Task: estimate the PBEsol result for a Cl-on-O substitution (Cl_{O}) in spinel Mg₂O₄V (sublattice concentration 1/16).
Answer: lattice constant a 8.447 Å, mean distance from the doped site to its nearest neighbour 2.268 Å and change in volume per atom 4.354 %